According to PBE+U, Mn$_{2}$GaO$_{4}$ spinel (space group Fd-3m, no. 227) has a maximum local spin moment of 4.370 Bohr magnetons.
According to LDA, orthorhombic silver iron oxide (AgFeO$_{2}$) (space group Cmcm, no. 63) has a maximum local spin moment of 3.910 Bohr magnetons.